DFT results

formula, system, functional, remark, optical (vertical) transition level ε_opt(+1→+2) with respect to the valence band maximum of amorphous InGa3Zn2O8 [eV], ionic relaxation energy in charge state +2 after a vertical transition from charge state +1 [eV], ΔQ (+2/+1) [amu^½ Å]
N-on-O substitutional defect near the amorphous HfO2/amorphous InGa3Zn2O8 heterointerface, "2.3 Å into the amorphous InGa3Zn2O8 from interface 1, at a site bonded to 2 Ga + 1 In", HSE06, one site in one model; a metastable level; the glass itself may hold the carrier; includes a wider rearrangement of the stack; not converged with the cell's size; this method missed its lab check; includes rebonding, 0.33, 1.74, 25.4